monoclinic HgTaO3 [#12] was studied in r2SCAN, where its mean electron mass equals 1.45 m_e.

Within r2SCAN, cubic K2CoInH6 [#225] is found to have a mean electron mass of 0.43 m_e.

Within r2SCAN, Ca2InS2Br3 [C2/m] is found to have a mean electron mass of 0.48 m_e.

Within HSE06 with spin-orbit coupling where it matters, CdI2-type silicon(IV) sulfide [#164] is found to have a mean electron mass of 0.39 m_e.

Within r²SCAN+U, ilmenite-type NiMnO3 [#148] is found to have a mean electron mass of 4.28 m_e.

Within r²SCAN+D4, monoclinic AsTeI [#11] is found to have a mean electron mass of 0.32 m_e.

Within r²SCAN+rVV10, trigonal trimagnesium dibismuthide is found to have a mean electron mass of 0.18 m_e.

Within r2SCAN, orthorhombic CaCdSn2O6 [#44] is found to have a mean electron mass of 0.27 m_e.

orthorhombic thallous arsenate [#44] was studied in r2SCAN, where its mean electron mass equals 0.42 m_e.

GaTeI [P21/c] was studied in r²SCAN+D4, where its mean electron mass equals 0.71 m_e.

rhombohedral InGeTe3 [#148] was studied in r²SCAN+rVV10, where its mean electron mass equals 0.21 m_e.

Within r²SCAN+D4, TeI [C2/m] is found to have a mean electron mass of 0.25 m_e.

MgSc2O4 [Pnma] was studied in r2SCAN, where its mean electron mass equals 2.13 m_e.

Within r²SCAN+rVV10, tetragonal Cs2Sn2O3 [#139] is found to have a mean electron mass of 0.86 m_e.

CoSBr [Pmmn] was studied in r²SCAN+rVV10, where its mean electron mass equals 0.70 m_e.

rhombohedral MgInS2Br [#166] was studied in r2SCAN, where its mean electron mass equals 0.56 m_e.

trigonal caesium bismuth bromide was studied in r²SCAN+rVV10, where its mean electron mass equals 0.42 m_e.

orthorhombic dimercury sulfate [#51] was studied in r²SCAN+D4, where its mean electron mass equals 0.35 m_e.

orthorhombic Tl2TiO3 [#63] was studied in r2SCAN, where its mean electron mass equals 0.54 m_e.

monoclinic calcium indium oxide [#12] was studied in r2SCAN, where its mean electron mass equals 0.34 m_e.

Ac4O5Te [P-3m1] was studied in r2SCAN, where its mean electron mass equals 0.51 m_e.

Within r²SCAN, without spin-orbit coupling, orthorhombic calcium tellurite [#62] is found to have a mean electron mass of 1.49 m_e.

Within r2SCAN, cubic caesium tin iodide is found to have a mean electron mass of 0.21 m_e.

Within r²SCAN+rVV10, scacchite (manganous chloride) is found to have a mean electron mass of 5.79 m_e.

monoclinic ordered BiI0.5Br0.5 [#12] was studied in r²SCAN+rVV10, where its mean electron mass equals 0.20 m_e.

hexagonal antimonous chloride [#194] was studied in r²SCAN+D4, where its mean electron mass equals 1.30 m_e.

tetragonal CsSn2I4Cl [#140] was studied in r2SCAN, where its mean electron mass equals 0.74 m_e.

Within r2SCAN, cubic KTl2ScCl6 [#225] is found to have a mean electron mass of 1.24 m_e.

hexagonal Zr2N2Se [#194] was studied in r2SCAN, where its mean electron mass equals 0.43 m_e.

tetragonal K2HgO2 [#139] was studied in r²SCAN+rVV10, where its mean electron mass equals 0.97 m_e.

Within r²SCAN+rVV10, NbSe2I2 [P-1] is found to have a mean electron mass of 1.20 m_e.

orthorhombic dizinc titanate [#74] was studied in r2SCAN, where its mean electron mass equals 1.08 m_e.